First-principles data

| Crystal | Case | Theory | Remark | Result |
|---|---|---|---|---|
| bare (110) face of GaAs | surface As atom (bonded to 3 Ga, and to Ga of the adsorbate; 0.2 Å below the adsorbate-free surface's top heavy atom; one of 2 alike) beside reacted GaEt3 (split into C4H10Ga (on As) and C2H5 (on Ga)), adsorbed at an areal density of 0.74/nm² | r2SCAN ΔSCF on r2SCAN+rVV10 geometries | its lab check passed, but had no case like this; other products may be lower | E_B(As 3d5/2) − E_B(substrate As 3d5/2) -0.03 eV; ΔBE_initial(As 3d5/2) vs. substrate peak -0.17 eV; ΔBE_final(As 3d5/2) vs. substrate peak 0.14 eV |
| bare cubic TaN(100), distorted | As atom (bonded to 3 H, and to Ta of the surface) of intact adsorbed AsH3, coverage 0.65 per nm² | PBEsol ΔSCF on r2SCAN+rVV10 geometries | not checked against measurements; the thin slab distorts; the surface is metastable, as it has a lower form; the slab is probably too thin, so it may be 0.4 eV off; at best metastable, as a reacted form is lower | E_B(As 3d5/2) + Φ(adsorbate-free surface) − E_B(As 3d5/2 of As bonded to 3 H in gas-phase AsH₃) -1.89 eV |
| bare (110) face of InP | As atom (bonded to 3 H, and to In of the surface) of intact adsorbed AsH3, adsorbed at an areal density of 0.68/nm² | HSE06 ΔSCF on r2SCAN+rVV10 geometries | not checked against measurements | As 3d5/2 CLS relative to As coordinated to 3 H in an isolated AsH₃ molecule -0.76 eV |